Formula  Space group  System  Functional  Result  measured
Rh1 Sr2 Zn3  No. 25  -  DFT-r2SCAN  lightness (L*) 82; a* -1; colour coordinate b* 2; C* (CIELAB color) 2  -
Mg2 O8 Sn1 Ta2  No. 15  -  DFT-r2SCAN  electron DOS mass mde 11 m₀; effective conduction band density of states (300 K) 9.6e+20 cm^-3; CB1–CB2 separation 0.00 eV; effective mass of a hole (m*h) 6.1 m₀; hole DOS mass mdh 7.5 m₀; hole effective density of states (Nv) at room temperature 5.2e+20 cm^-3  -
HoD3-type YH3  -  -  DFT-r2SCAN  incompressibility K 81.6 GPa  bulk modulus 71.9 GPa (hexagonal (hcp metal sublattice), pressure derivative 5.0, equation of state fit)
K1 Li2 S4 Sb1  No. 121  -  DFT-r2SCAN  occupied S 3p band center relative to the valence band maximum -1.40 eV  -
Li1 Mg1 O4 Rh1  No. 74  -  DFT-r2SCAN  absolute value of eQV_zz/h at the magnesium nucleus 2.71 MHz; highest Mg NQR frequency 0.803 MHz; EFG tensor eigenvalue Vzz for Rh 5.52 ×10²¹ V/m²; asymmetry parameter of the electric field gradient at Rh 0.28  -
K2TlBi  Pbcm  -  r2SCAN+rVV10  density of states at the Fermi energy 0.32 per eV per atom  -
Al3 Co2 La3  No. 12  -  DFT-r2SCAN  EFG tensor eigenvalue Vzz for Co 10.9 ×10²¹ V/m²; asymmetry parameter of the electric field gradient at Co 0.16; absolute value of eQV_zz/h at the cobalt nucleus 111 MHz; highest Co NQR frequency 23.6 MHz  -
Ag2 Ba1 Cl8 Sb1  No. 2  121Sb Mössbauer spectrum  r2SCAN+rVV10  isomeric shift of Sb referred to InSb -6.78 mm/s; electric quadrupole interaction parameter eQV_zz for antimony -1.76 mm/s; EFG tensor eigenvalue Vzz for Sb 4.01 ×10²¹ V/m²; asymmetry parameter of the electric field gradient at Sb 0.48  -